Simulation summary

Within M06-SX, Hf2RuPt3Si4 in P-4m2, No. 115 (under 15 GPa) is found to have a calculated band gap of 0.0 eV.
Zn8Te3Se5 in Cm was studied in hybrid DFT (HSE06), where its calculated band gap equals 1.8 eV.
Within hybrid DFT (HSE06), CaZn2Si2 in I4/mmm, No. 139 is found to have a calculated band gap of 0.0 eV.
Within HSE06@PBE, AlGa3P2As2 in Cm, No. 8 (under 2 GPa) is found to have a calculated band gap of 2.0 eV.
Within DFT (PBEsol), Mg4CdSe2Te3 in R3m is found to have a calculated band gap of 1.2 eV.
RaMoF6 in R-3m, No. 166 (under biaxial strain of +2% in the (11-20) plane) was studied in r²SCANh, where its calculated band gap equals 1.7 eV.
Within hybrid DFT (HSE06), a sheet of Bi2O2ClBr (-2% biaxial strain in its plane) is found to have a calculated band gap of 3.6 eV.
Within hybrid DFT (HSE06), WPt4S7Se3 in P3m1, No. 156 is found to have a calculated band gap of 0.0 eV.
Within vdW-DF3-opt2, La3Cu in Pnma, No. 62 is found to have a calculated band gap of 0.0 eV.
Within DD-r²SCANH, LiNbWO6 in P-421m, No. 113 is found to have a calculated band gap of 4.4 eV.
Within DD-RSH-CAM, Cu2ZnCdGa2S6 in P1, No. 1 (under biaxial strain of +2.4% in the (001) plane) is found to have a calculated band gap of 2.1 eV.
Ni2AgCu2In in P-6m2, No. 187 was studied in DFT (PBEsol), where its calculated band gap equals 0.0 eV.